crystal	symmetry	case	functional	remark	result
orthorhombic CuTe	-	-	rVV10	-	Fermi velocity averaged over the Fermi surface 6.648 10⁵ m/s
hexagonal SnAs	P6_3/mmc	-	PBEsol	doubtful	Fermi velocity averaged over the Fermi surface 9.109 10⁵ m/s
cubic MgSn	Pm-3m	on the lattice of InSn	r²SCAN	doubtful	Fermi velocity averaged over the Fermi surface 12.79 10⁵ m/s
hcp Rh	P6_3/mmc	at 12 GPa	PBEsol+SOC	doubtful	Fermi velocity averaged over the Fermi surface 3.976 10⁵ m/s
cubic ZrPdAuSn	F-43m	on the lattice of ZrPdCuSn	HSE06	doubtful	Fermi velocity averaged over the Fermi surface 8.281 10⁵ m/s
tetragonal La2YGa	P4/mmm	on the lattice of La2YSn	HSE12+SOC	-	Fermi velocity averaged over the Fermi surface 3.856 10⁵ m/s
cubic Ca2AuPd	Fm-3m	-	HSE06	doubtful	Fermi velocity averaged over the Fermi surface 8.578 10⁵ m/s
cubic LaPt3	Pm-3m	-	HSE06	doubtful	Fermi velocity averaged over the Fermi surface 5.015 10⁵ m/s
tetragonal Pt2AuAl	P4/mmm	on the lattice of Pt2CuAl	r²SCAN	doubtful	Fermi velocity averaged over the Fermi surface 4.047 10⁵ m/s
rhombohedral BaIrNiCu	R3m	+0.8% biaxial strain in the (0001) plane	HSE06	doubtful	Fermi velocity averaged over the Fermi surface 5.403 10⁵ m/s
hexagonal LaAlSi	P-6m2	on the lattice of LaAlGe	MS1	doubtful	Fermi velocity averaged over the Fermi surface 3.762 10⁵ m/s
SrCaF2	R-3m	-	vdW-DF3-opt2	doubtful	Fermi velocity averaged over the Fermi surface 2.719 10⁵ m/s
orthorhombic WMoCo2	Cmmm	-	AM05	doubtful	Fermi velocity averaged over the Fermi surface 4.383 10⁵ m/s
hexagonal GaAs	P6_3/mmc	-	r²SCAN	doubtful	Fermi velocity averaged over the Fermi surface 7.697 10⁵ m/s
hexagonal Ag2SbTe	P-6m2	-	PBEsol	doubtful	Fermi velocity averaged over the Fermi surface 8.024 10⁵ m/s
tetragonal Ir2ZnSi	P4/mmm	-	r²SCAN	doubtful	Fermi velocity averaged over the Fermi surface 6.512 10⁵ m/s; ρ_0λ along c 8.335 10⁻¹⁶ Ω m²